Calculated properties

According to hybrid DFT (HSE06), zinc gallium oxide in Pbam has a calculated bandgap of 3.4 eV.
According to r2SCAN+rVV10, ZnAl2GeP4 in Pmn21 has a calculated bandgap of 1.3 eV.
According to DFT (r2SCAN), O7PbW2 in Fmm2 has a calculated bandgap of 0.6 eV.
At the r2SCAN+rVV10 level, NaYHgS3 in P21/m shows a calculated bandgap of 2.7 eV.